Computed values

r2SCAN+U and HSE06 predicts that monoclinic vanadyl molybdate (#8) (remark: signs depend on the cell's orientation) has a piezoelectric stress coefficient (e11) of 1.18 C/m², a piezoelectric stress coefficient (e12) of 0.67 C/m², a piezoelectric stress coefficient (e13) of 1.23 C/m², a piezoelectric stress coefficient (e15) of -0.92 C/m², a piezoelectric stress coefficient (e24) of 0.08 C/m² and a piezoelectric stress coefficient (e26) of 1.44 C/m².
r2SCAN meta-GGA gives tetragonal CuAl3As2Se2 (#115) (remark: signs depend on the cell's orientation) a piezoelectric stress coefficient (e15) of -0.01 C/m² and a piezoelectric stress coefficient (e31) of -0.01 C/m².
r2SCAN meta-GGA predicts that Ti2Ni2GaSb (I-42d) (remark: signs depend on the cell's orientation) has a piezoelectric stress coefficient (e14) of 0.39 C/m² and a piezoelectric stress coefficient (e36) of 0.45 C/m².
r2SCAN and HSE06 predicts that hexagonal La3FeInS7 (#173) (remark: signs depend on the cell's orientation) has a piezoelectric stress coefficient (e14) of -0.06 C/m², a piezoelectric stress coefficient (e15) of 0.05 C/m², a piezoelectric stress coefficient (e31) of 0.05 C/m² and a piezoelectric stress coefficient (e33) of -1.26 C/m².
r2SCAN+rVV10 and r2SCAN predicts that orthorhombic silicon monoselenide (#36) (remark: signs depend on the cell's orientation) has a piezoelectric stress coefficient (e15) of -0.07 C/m², a piezoelectric stress coefficient (e24) of 0.04 C/m², a piezoelectric stress coefficient (e31) of 0.02 C/m², a piezoelectric stress coefficient (e32) of -0.21 C/m² and a piezoelectric stress coefficient (e33) of -0.50 C/m².
r2SCAN meta-GGA gives trigonal Y3Ga5SiO14 (#143) (remark: signs depend on the cell's orientation) a piezoelectric stress coefficient (e11) of 0.17 C/m², a piezoelectric stress coefficient (e14) of -0.43 C/m², a piezoelectric stress coefficient (e15) of -0.87 C/m², a piezoelectric stress coefficient (e22) of 0.78 C/m², a piezoelectric stress coefficient (e31) of -0.74 C/m² and a piezoelectric stress coefficient (e33) of -0.56 C/m².
r2SCAN+U and HSE06 predicts that monoclinic ScInCrF6 (#5) (remark: signs depend on the cell's orientation) has a piezoelectric stress coefficient (e34) of 0.14 C/m² and a piezoelectric stress coefficient (e36) of 0.15 C/m².
r2SCAN meta-GGA predicts that Ca2MoO5 (C2) (remark: signs depend on the cell's orientation) has a piezoelectric stress coefficient (e14) of -0.05 C/m², a piezoelectric stress coefficient (e16) of -0.04 C/m², a piezoelectric stress coefficient (e21) of 0.01 C/m², a piezoelectric stress coefficient (e22) of 0.62 C/m², a piezoelectric stress coefficient (e23) of -0.16 C/m² and a piezoelectric stress coefficient (e25) of 0.09 C/m².